First-principles data

Q: What does r2SCAN give for monoclinic CaAlPaO5 (C2/c)?
A: The ΔE_hull is 106 meV per atom, the atomization energy per atom is 6.82 eV per atom, the crystal density is 5.44 g/cm3 and the formation energy with SOC is -3.549 eV per atom.

Task: estimate the r2SCAN result for cubic LaReCdH6 (F-43m).
Answer: density-of-states mass of conduction electrons 2.3 m₀, conduction band effective density of states Nc at 300 K 8.9e+19 cm⁻³, ΔE to next CB 1.51 eV, hole effective mass 5.3 m₀, mh* (DOS) 13 m₀ and valence-band effective DOS at 300 K 1.1e+21 cm⁻³

Task: estimate the r2SCAN result for Sn-119 Moessbauer spectrometry of rhombohedral Au5Sn4Sb (R-3m).
Answer: mean IS (vs. CaSnO3 or SnO2) 2.40 mm/s

Task: estimate the r2SCAN result for NbV4Ni4P4 (I4/m).
Answer: EFG tensor eigenvalue Vzz for Nb -0.64 ×10²¹ V/m², electric field gradient asymmetry η at the niobium nucleus 0.09, abs(CQ) for Nb 4.95 MHz, maximum niobium nuclear quadrupole resonance (NQR) frequency 0.825 MHz, EFG tensor eigenvalue Vzz for V -1.87 ×10²¹ V/m² and electric field gradient asymmetry η at the vanadium nucleus 0.05

Q: What does r2SCAN + spin-orbit coupling give for monoclinic KGaP4O12 (C2/m)?
A: The spin splitting of the valence band is 0.00 meV, the spin-splitting parameter α of the valence band is 0.00 eV Å, the SOC-induced conduction-band spin splitting is 0.00 meV and the conduction band spin splitting parameter αc is 0.00 eV Å.

Q: What does r2SCAN give for Ru-99 Moessbauer spectrometry of cubic RuZn7 (Fm-3m)?
A: The δIS (Ru, rel. to Ru metal) is -0.70 mm/s and the Ru quadrupole interaction eQV_zz is 0.00 mm/s.

Task: estimate the r2SCAN result for orthorhombic MoCrMn (Imma).
Answer: EFG tensor eigenvalue Vzz for Mo -2.31 ×10²¹ V/m², electric field gradient asymmetry η at the molybdenum nucleus 0.86, abs(CQ) for Mo 1.23 MHz, maximum molybdenum nuclear quadrupole resonance (NQR) frequency 0.333 MHz, EFG tensor eigenvalue Vzz for Cr 1.79 ×10²¹ V/m² and electric field gradient asymmetry η at the chromium nucleus 0.61

Q: What does r2SCAN+rVV10 give for Sr3N (P63/mcm)?
A: The N 2p orbital occupancy per atom is 4.9 and the barycentre of the filled part of the N 2p band referenced to the Fermi energy is -2.19 eV.

Q: What does r2SCAN give for monoclinic Sc2HfTaC4 (P2/m)?
A: The D(EF) with spin-orbit interaction is 0.31 per eV per atom and the cohesive energy with SOC is 7.29 eV per atom.

Task: estimate the r2SCAN result for hexagonal Y3Mg3AgGa2 (P-62m).
Answer: shear modulus 42.7 GPa, E-modulus 105 GPa, transverse contraction ratio 0.23, crystal density 4.76 g/cm3, bulk modulus B 64.6 GPa and elastic anisotropy index Aᵁ 0.56

Q: What does r2SCAN give for rhombohedral SrNiCuGe (R3m)?
A: The Ge 4p orbital occupancy per atom is 3.7 and the barycentre of the filled part of the Ge 4p band referenced to the Fermi energy is -3.25 eV.

Task: estimate the HSE06 result for NaBaMoN3 (C2/c).
Answer: calculated direct gap Eg^dir 2.07 eV and bandgap calculated with spin–orbit coupling (SOC) 2.07 eV

Task: estimate the r2SCAN+rVV10 result for orthorhombic CsAg2TaS4 (Ama2).
Answer: occupied S 3p band center relative to the valence band maximum -2.64 eV

Q: What does r2SCAN give for orthorhombic YNiSi (Pnma)?
A: The imaginary dielectric function ε2 (interband only) at 0.5 eV is 38, the imaginary dielectric function ε2 (interband only) at 0.75 eV is 18, the imaginary dielectric function ε2 (interband only) at 1 eV is 15, the imaginary dielectric function ε2 (interband only) at 1.25 eV is 20, the imaginary dielectric function ε2 (interband only) at 1.5 eV is 17 and the imaginary dielectric function ε2 (interband only) at 2 eV is 16.

Q: What does HSE06 give for monoclinic Cs2BaCd2O4 (C2/m)?
A: The calculated E_gap is 2.81 eV.

Task: estimate the r2SCAN result for Ru-99 Moessbauer spectrometry of rhombohedral RaRuF6 (R-3m).
Answer: δIS (Ru, rel. to Ru metal) -0.32 mm/s, Ru quadrupole interaction eQV_zz -2.07 mm/s, EFG tensor eigenvalue Vzz for Ru -26.8 ×10²¹ V/m² and electric field gradient asymmetry η at the ruthenium nucleus 0.07

Q: What does r2SCAN give for monoclinic Ba8SrAu4 (C2/m)?
A: The total spin magnetic moment with spin-orbit coupling is 0.51 μB per formula unit.

Task: estimate the r2SCAN+rVV10 result for monoclinic Cs4TeClF (P2_1/m).
Answer: heat of formation -1.99 eV per atom

Q: What does r2SCAN give for monoclinic Sc8Ag2Sn (C2/m)?
A: The single-crystal elastic constant C46 is 7.4 GPa.

Q: What does r2SCAN give for monoclinic Na3LiPu2O6 (C2/m)?
A: The Pu spin moment magnitude (with SOC) is 3.38 μ_B.

Task: estimate the r2SCAN+U result for monoclinic NaCuAlF6 (C2/c).
Answer: fully spin-polarised energy range at the top of the valence band 0.53 eV and opposite-spin conduction band edge above the CBM 3.25 eV

Task: estimate the r2SCAN result for Y2TiGe2 (P4/mbm).
Answer: net magnetic moment μ 0.00 Bohr magnetons per atom

Task: estimate the r2SCAN result for orthorhombic CsTlRuF6 (Imm2).
Answer: paramagnetic Curie–Weiss temperature -0.77 K

Q: What does r2SCAN give for monoclinic La6Ru2Pd (C2/m)?
A: The DOS at the Fermi level is 0.96 per eV per atom.

Q: What does r2SCAN give for tetragonal CaTcO4 (I4_1/a)?
A: The ΔE_hull is 0.0 meV per atom, the atomization energy per atom is 5.54 eV per atom and the crystal density is 4.32 g/cm3.

Task: estimate the r2SCAN+rVV10 shifted to the HSE06 gap result for triclinic C2H7ClN4O4S (P-1).
Answer: optical absorption edge at 1 μm⁻¹ (direct transitions only) 4.65 eV, calculated energy difference ΔE (absorption onset minus band gap) 0.18 eV, optical absorption edge at 10 μm⁻¹ (direct transitions only) 4.79 eV, absorption coefficient at 589 nm from direct transitions 0.00 per μm and ideal PCE at 0.5 μm absorber thickness (direct transitions only) 0.0 %

Q: What does r2SCAN give for trigonal SrLa2 (P-3m1)?
A: The heat of formation is 0.07 eV per atom.

Task: estimate the r2SCAN+rVV10 result for rhombohedral NaIn2PuI6 (R3).
Answer: valence-band effective DOS at 300 K 2e+20 cm⁻³, energy separation to the next valence band of the same spin 0.02 eV and magnitude of the VBM offset between spin channels 0.21 eV

Task: estimate the r2SCAN result for Cu6Zn5Ge (P2/m).
Answer: average volume per atom 12.7 Å^3/atom

Q: What does r2SCAN give for orthorhombic Ba2AgGa3 (Fmmm)?
A: The calculated E_gap is 0.00 eV.

Task: estimate the r2SCAN+rVV10 result for triclinic C8H8NO9Pr (P-1).
Answer: heat of formation -1.05 eV per atom

Task: estimate the r2SCAN result for monoclinic LaRuZn2 (P2_1/m).
Answer: DOS at the Fermi level 0.63 per eV per atom